Calculated properties

r²SCAN+rVV10 gives Be2Al3SiC2N3 (space group R3m, no. 160) a magnetic moment per atom of 0.0 μB per atom.